Simulation summary

crystal & space group & method & remark & energy of mixing ΔE$_{mix}$ (reference states: TiTaNi$_2$Al$_4$ and TiTaNi$_2$Si$_4$, both in space group Pmm2) [meV atom⁻¹] \\
\hline
Al$_2$Ni$_2$Si$_2$TaTi & Pmm2, No. 25 & HSE & doubtful: the cell and its end members may not have kept one structure & 37.24 \\